formula	space group	case	method	result	measured
ordered BiSbSe0.5Te2.5	No. 8	-	PET-MAD-S 1.6+D3(BJ) (machine-learned potential)	volume 33.0 Å³/atom	-
LiTaO3	Cmcm	-3% biaxial strain in the (100) plane	PBEsol	lattice constant a 6.763 Å; lattice constant b 7.301 Å; lattice constant c 5.466 Å; density 5.805 g/cm³; mean distance to the nearest neighbour 1.872 Å; shortest distance from Li to its first shell of neighbours 1.852 Å	unstrained LiTaO3 (R3c): density 7.35 g/cm³ (powder, 293 K)
dhcp Al	P63/mmc	+2% biaxial strain in the (0001) plane	PBEsol	strain normal to the (0001) plane -1.460 %	-
ordered BaHf0.25Zr0.25Ti0.5O3	No. 139	+1% biaxial strain in the (001) plane	PBEsol	volume 13.8 Å³/atom	-
ordered HfS1.2Se0.8	No. 8	-1% biaxial strain in the (001) plane	PBE+D3(BJ)	hole mass (harmonic mean over directions) 0.530 m_e; energy relative to the unstrained cell 2.402 meV/atom; mean in-plane stress, positive in tension -1.635 GPa	-
indium antimonide InSb	-	-	PBE	Vickers hardness (empirical estimate) 2.925 GPa; longitudinal speed of sound in a polycrystal 3.417 km/s; transverse speed of sound in a polycrystal 1.895 km/s; elastic Debye temperature 189.6 K	Knoop hardness 2.2 GPa, longitudinal speed of sound 3.7 km/s, transverse speed of sound 1.91 km/s (293 K), Debye temperature 203 K (zincblende, 300 K)
Ga2Al3As5	R3m	-	PBE	hole mass (harmonic mean over directions) 0.146 m_e	-
ordered In0.75Ga0.25P0.75Sb0.25	No. 25	-	PET-OMat-S (machine-learned potential)	elastic Debye temperature 264.6 K	-